Task: estimate the HSE06 on r2SCAN geometries result for an In atom (bonded to 5 O at 2.06 to 2.18 Å) in amorphous InZnO_x (In/Zn = 5/1) (quenched structure 5, no defects) (remark: such values missed their lab check, which had only other elements; a learned potential made the glass).
Answer: quadrupole coupling C_Q of ¹¹⁵In 331 MHz

Q: What does r²SCAN give for Re migration by the vacancy mechanism in Ni3Si (space group Pm-3m) (on Ni's site, paired with a vacancy of Ni)?
A: The Bader charge of Re (at the transition state) is -0.07 e, the magnetic moment of Re (at the transition state) is 0.29 μB, the relaxation volume (at the transition state) is 4.9 Å³, the shortest Re-Ni distance (at the transition state) is 2.45 Å and the shortest Re-Si distance (at the transition state) is 2.54 Å.

Task: estimate the r²SCAN result for Ba-doped polar orthorhombic Hf<sub>0.5</sub>Zr<sub>0.5</sub>O<sub>2</sub> (Pca2₁) with Ba on 3.12% of cation sites and charge-compensating vacancies on 1.56% of O sites (in-plane cell vectors of the polar phase's (111) plane scaled by 0% biaxial strain, own orientation of lowest energy, one special quasi-random Zr<sub>16</sub>Hf<sub>15</sub>BaO<sub>63</sub> cell) (remark: not checked against measurements).
Answer: shortest edge of the pseudocubic cell 5.057 Å, middle edge of the pseudocubic cell 5.103 Å and longest edge of the pseudocubic cell 5.286 Å

Task: estimate the r2SCAN+rVV10 result for the band of the umbrella of CH3 bonded to two Mo and Pt (mixed with the umbrella of CH3 bonded to Pt; 2 modes per cell) at the reacting site after the step Pt(MeCp)Me3 → Pt(MeCp)Me2* + Me* on pristine Mo(110) slab (lateral cell size 1.1 nm²) (remark: not checked against measurements; other bonds also changed, which the equation doesn't show; the product may have lower forms).
Answer: infrared intensity (per cell, field normal to the surface) 3.4 km/mol

Q: What does r2SCAN+rVV10 give for one HF molecule in borosilicate glass with a 4:15 molar ratio of boron to silicon (model composition Si<sub>30</sub>B<sub>8</sub>O<sub>72</sub>) (at one cell's bottleneck, in a ring of 6 Si, 2 B and 8 O atoms, centred 2.03 Å from the nearest atom of the undisturbed glass, closest contact H to O 1.54 Å) (remark: the glass is a bond-switching model)?
A: The length of the hop over the barrier is 4.2 Å, the largest net move of an atom of the glass in the hop over the barrier is 0.3 Å, the barrier of that single hop from its shallower side (at coarser settings) is 0.22 eV and the barrier of that single hop from its deeper side (at coarser settings) is 0.64 eV.

Task: estimate the rev-vdW-DF2 result for H(ads) on CoSi<sub>2</sub>(111) (Si termination, CH<sub>3</sub> precoverage 5.4 nm⁻²) (simulation cell of 1.12 nm² in the surface plane) (remark: the surface itself rearranges).
Answer: net Bader charge on the adsorbate -0.64 e, work function change on adsorption 0.05 eV and highest harmonic wavenumber of the adsorbate 1976 cm-1

Q: What does r2SCAN with half a core hole give for an O atom (neighbours Ga at 1.85 Å (which has 4 O), Ga at 1.87 Å (4 O), Ga at 1.91 Å (4 O); 2.35 Å from the defect) at an O vacancy (charge +2; the missing O was bonded to 4 Ga; nearest metals Ga at 2.1 Å, Ga at 2.1 Å, Ga at 2.1 Å, Ga at 2.2 Å and Ga at 3.3 Å) in amorphous InGaO_x (In/Ga = 1/2) (1 eV broadening, energies calibrated against the measured ZnO peak) (remark: not checked against measurements; a learned potential made the glass)?
A: The peak cross-section of the O K-edge absorption (1st of 4 peaks) is 1.09 Mb, the peak cross-section of the O K-edge absorption (2nd of 4 peaks) is 1.02 Mb, the peak cross-section of the O K-edge absorption (3rd of 4 peaks) is 0.71 Mb and the peak cross-section of the O K-edge absorption (4th of 4 peaks) is 0.46 Mb.

Q: What does rev-vdW-DF2 give for CH<sub>2</sub>CCH on the Al-terminated (10-11) surface of Ni<sub>2</sub>Al<sub>3</sub> (remark: this method missed its lab check)?
A: The formation energy (against CH4(g) and H2(g)) is 2.52 eV.

Q: What does r²SCAN give for the Ca-Ca pair (Ca<sub>Al</sub>–Ca<sub>Al</sub>) in alpha-Al<sub>2</sub>O<sub>3</sub> (charge-state-specific ground-state geometry) (remark: the pair may not be bound; not checked against measurements)?
A: The transition level above valence band (-1/-2) is 1.24 eV, the pressure coefficient of the transition level's height above the valence band (-1/-2) is 9 meV/GPa and the pressure coefficient of the transition level's depth below the conduction band (-1/-2) is 41 meV/GPa.

Task: estimate the DD-r2SCAN result for the C-vacancy pair (C<sub>Si</sub>–V<sub>O</sub>) in α-quartz SiO<sub>2</sub> (space group P3<sub>2</sub>21, trigonal) (spin-polarized, total moment 1 μB at charge state +1 and 0 μB at charge state 0, not the lowest-energy structure but a metastable one at charge state +1) (remark: one charge is never the lowest (negative U); such values missed their lab check).
Answer: relaxation energy (charge +1, from the geometry of charge 0) 3.88 eV and relaxation energy (charge 0, from the geometry of charge +1) 3.23 eV

Q: What does DD-PBE0 on HSE06 geometries give for Re on Si's site in β-Si3N4 (space group P63/m) (charge +1, spin 1, about Cs symmetry, nucleus: Re with 4 N at 1.85 to 1.94 Å, part of the defect and with the most spin) (remark: transition-metal guests' couplings missed their lab check; the orbital term is left out, and may be large)?
A: The axial ¹⁸⁷Re hyperfine coupling b (A∥ = a + 2b) is 72.3 MHz.

Q: What does HSE06 on r2SCAN geometries give for a Ga atom (bonded to 4 O; to 5 O without the defect; 2.06 Å from the defect) at an O vacancy (charge +2; the missing O was bonded to 2 In and 1 Ga; nearest metals Ga at 2.1 Å, In at 2.4 Å, In at 2.4 Å, In at 3.5 Å and Ga at 3.7 Å) in a-InGaZnO (In:Ga:Zn = 3:2:1) (remark: such values missed their lab check; a learned potential made the glass)?
A: The quadrupole coupling C_Q of ⁷¹Ga is 18.8 MHz.

Q: What does r²SCAN give for an O vacancy near the Al<sub>2</sub>O<sub>3</sub>/Ga-terminated GaAs(001) interface (4.7 Å into the amorphous Al2O3 from interface 2, the lower cation-terminated (001) face of GaAs against Al2O3, at a site bonded to 4 Al) (remark: one site in one model; includes a wider rearrangement of the stack; not converged with the cell's size; a lower structure may be missing; the same calculation in HSE06 missed its lab check)?
A: The effective correlation energy U (charge +1) is -0.49 eV.

Task: estimate the r2SCAN+rVV10 result for B1-phase GaN with Li occupying 16.7% and Ta occupying 16.7% of cation sites (fully relaxed Ga<sub>32</sub>Li<sub>8</sub>Ta<sub>8</sub>N<sub>48</sub> supercell, one special quasi-random structure) (remark: this method missed its lab check).
Answer: energy relative to the wurtzite phase 262.1 meV per formula unit

Q: What does HSE06 give for interstitial O near the interface of ZrO2/SiO2 on Si(001) (1.5 Å into the amorphous SiO2 from interface 3, the second interface of SiO2 with ZrO2, bonded to 1 O + 1 Si at charge 0, bonded to 2 Si at charge -2) (remark: one site in one model; not converged with the cell's size; this method missed its lab check)?
A: The effective correlation energy U (charge -1) is -1.04 eV.

Q: What does r2SCAN+rVV10 give for a short-circuited Cr(111)/wurtzite AlN(0001)/Cr(111) capacitor (8 cation planes thick, bcc Cr strained to fit the film, abrupt single-domain model, planes counted from the interface that the polarization points away from) (remark: not checked against measurements; an electrode reconstructed)?
A: The out-of-plane polar cation-anion offset in cation plane 7 is 0.59 Å and the out-of-plane polar cation-anion offset in cation plane 8 is 0.64 Å.

Task: estimate the ωB97M-V//ωB97X-D3(BJ) result for the gas-phase insertion Pt(MeCp)(CH3)3 + SiHCl → Pt(SiHClCH3)(MeCp)(CH3)2 (remark: this method missed its lab check on transition metals' reaction enthalpies).
Answer: reaction enthalpy at 298 K -332.4 kJ/mol, Gibbs energy of reaction at 100 °C and 1 bar -263.5 kJ/mol, Gibbs energy of reaction at 200 °C and 1 bar -245.0 kJ/mol, Gibbs energy of reaction at 300 °C and 1 bar -226.7 kJ/mol and Gibbs energy of reaction at 400 °C and 1 bar -208.6 kJ/mol

Task: estimate the BEEF-vdW on rev-vdW-DF2 geometries result for an ordered monolayer of the thiol C8H18S (R-SH → RS* + ½ H2, R = octyl) on bare Ni(111) (5.5 molecules per nm², 2 per cell) (remark: not checked against measurements).
Answer: reaction energy per molecule (from the uncoated surface and the gas, negative if favourable) -1.67 eV and work function of the uncoated surface 5.28 eV

Q: What does PBEsol ΔSCF on r2SCAN+rVV10 geometries give for a surface Si atom (bonded to H and 2 Si, and to N of the adsorbate; 0.1 Å above the adsorbate-free surface's top heavy atom; one of 2 alike) beside reacted NO (inserted into a surface Si-Si bond) on H–Si(100)(2×1) with one Si–H bond per dimer atom (adsorbate coverage of 0.85 per nm²) (remark: its lab check passed, but had no case like this; other products may be lower)?
A: The core-level Si 2p3/2 binding energy (from the vacuum level of the adsorbate-free surface, calibrated to one measured line) is 104.71 eV and the core-level Si 2p3/2 binding-energy shift (relative to the substrate's own line) is 0.72 eV.

Q: What does HSE06 give for interstitial Ni in rhombohedral LaAlO3 (space group R-3c) (remark: a lower state may be missing; this method missed its lab check on levels)?
A: The zero phonon line (electron capture at charge +2) is 3.05 eV, the relaxation energy (electron capture at charge +2) is 1.39 eV, the mean phonon energy (electron capture at charge +2) is 80 meV, the lower bound on the Huang Rhys factor (electron capture at charge +2) is 17.4, the classical barrier to nonradiative capture (electron capture at charge +2) is 0.49 eV and the emission peak if radiative (electron capture at charge +2) is 1.66 eV.

Task: estimate the r2SCAN+rVV10 result for single Cl atom + free-standing monolayer h-BN with a 6-atom, one-ring pore and 6 rim atoms each terminated by one H (at the maximum of the minimum-energy path through the sheet) (remark: within the noise).
Answer: harmonic wavenumber of the guest with the sheet held still (3rd highest mode) 69 cm-1

Q: What does PBE0-D3(BJ)/SMD//B3LYP-D4 with no outer waters give for the aqueous equilibrium [MoO(OH)3(H2O)] + C6H6O2 ⇌ [MoO(C6H4O2)(OH)(H2O)] + 2 H2O (ligand, in any protonation state: catecholate) (remark: not checked against measurements, and ωB97M-V/SMD's mean absolute error on binding constants is 9.3 log units)?
A: The log10 of the equilibrium constant at 25 °C is 5.2.

Q: What does r2SCAN+rVV10 give for F<sub>2</sub> on aminated monoclinic-phase HfO<sub>2</sub>(001), 3.8 μ₂-NH<sub>2</sub> and 3.8 μ₂-OH per nm² (associative (non-dissociative) adsorption at 0.95 nm⁻²) (remark: the surface is metastable, as it has a lower form; at best metastable, as a reacted form is lower in r2SCAN+rVV10)?
A: The deformation energy of the surface is 0.06 eV, the deformation energy of the adsorbate is 0.30 eV, the interaction energy of the deformed adsorbate and surface is -0.76 eV, the nonlocal dispersion term of the adsorption energy is -0.08 eV, the zero-point energy change on adsorption is 0.01 eV and the highest harmonic wavenumber of the adsorbate is 604 cm-1.

Task: estimate the r2SCAN on HSE06 geometries result for Ga on Ge's site next to Ga on Ge's site in rutile GeO2 (space group P42/mnm) (charge 0, spin 1, about Cs symmetry, nucleus: Ga with 6 O at 1.87 to 2.08 Å, part of the defect, 2.04 Å from the atom with the most spin) (remark: the isotropic part lacks core polarization; in a test radical the isotropic part was over 25% off the all-electron value).
Answer: isotropic ⁶⁹Ga hyperfine coupling a -34.9 MHz and axial ⁶⁹Ga hyperfine coupling b (A∥ = a + 2b) -0.69 MHz

Task: estimate the r²SCAN result for an extra Rh atom in amorphous TiO2 (charge +3, mean over cells' lowest sites) (remark: this method missed its lab check; a learned potential made the glass).
Answer: distance from Rh to its nearest atom 1.97 Å

Task: estimate the r²SCAN result for the recoil ejection of F from the surface of fluorinated monoclinic ZrO<sub>2</sub>(-111) surface with 18.0 F atoms per nm² (1.33 nm² cell at 0 K, topmost F with 1 F-Zr bond to the surface, kick at 25° from the outward normal and a random open azimuth) (remark: on a coarse k-mesh that may miss the band edges).
Answer: calculated band gap of the slab (before the kick) 4.70 eV

Task: estimate the r²SCAN result for Ir on In's site in zinc-blende InP (space group F-43m) (in its lowest form at each charge) (remark: the spin is unsure).
Answer: relaxation volume (charge -1, Fermi level at the valence band top) -15.2 Å³, relaxation volume (charge -1, Fermi level at the conduction band bottom) -28.8 Å³, slope of the formation energy with tensile biaxial strain in the (001) plane (charge -1, Fermi level at the valence band top) 59 meV/% and slope of the formation energy with tensile strain under uniaxial stress along [110] (charge -1, Fermi level at the valence band top) 29 meV/%

Q: What does r2SCAN+rVV10 give for an isolated C adatom on a 1T-SnS<sub>2</sub> monolayer (remark: this method missed its lab check on barriers; the adatom is metastable, as it's lower once it enters or rearranges the surface; it may sink or react before it hops; may depend on the cell and k-mesh; assumes that the spin changes freely along the path)?
A: The hopping diffusion barrier in the easiest direction is 1.522 eV.

Q: What does r²SCAN give for Y-substituted AlN in the rocksalt structure (Y cation-site fraction 16.7%) (fully relaxed Al<sub>40</sub>Y<sub>8</sub>N<sub>48</sub> supercell, one special quasi-random structure) (remark: the same calculation in r2SCAN+rVV10 missed its lab check)?
A: The energy relative to the wurtzite phase is 461.8 meV per formula unit.

Q: What does PBEsol with a finer k-mesh on r2SCAN+rVV10 geometries give for an orthorhombic (Pca2_1) Hf<sub>0.5</sub>Zr<sub>0.5</sub>O<sub>2</sub>(001) ferroelectric capacitor with W(110) electrodes at zero bias (8 cation planes thick, ordered alloy, bcc W strained to fit the film, abrupt single-domain model, polarization counted from cubic fluorite, with Sr in place of all the outermost cations and 1 O removed for each outermost cation at its top interface, polarized away from the top interface) (remark: the same calculation in HSE06 missed its lab check)?
A: The electron barrier (interface that the polarization points away from) is 0.85 eV, the electron barrier (interface that the polarization points toward) is 1.80 eV, the hole barrier (interface that the polarization points away from) is 3.20 eV and the hole barrier (interface that the polarization points toward) is 2.25 eV.

Task: estimate the HISS result for an O vacancy with added H near the Al<sub>2</sub>O<sub>3</sub>/GaN(0001) interface (4.8 Å into amorphous Al<sub>2</sub>O<sub>3</sub> from interface 1 (Ga face, (0001), of GaN)) (remark: one site in one model; includes a wider rearrangement of the stack; not checked against measurements).
Answer: binding energy (positive if bound) relative to a free H atom (Fermi level at the CBM of GaN) 2.09 eV

Task: estimate the binary-encounter-Bethe (BEB) theory on G0W0 levels//ωB97X-D3(BJ) result for gaseous LuOF (name: fluorooxolutetium) (remark: not checked against measurements).
Answer: total electron-impact ionization cross section at 10 eV 0.172 Å², total electron-impact ionization cross section at 12 eV 0.713 Å², total electron-impact ionization cross section at 15 eV 1.61 Å², total electron-impact ionization cross section at 20 eV 3.13 Å², total electron-impact ionization cross section at 30 eV 5.16 Å² and total electron-impact ionization cross section at 50 eV 7.18 Å²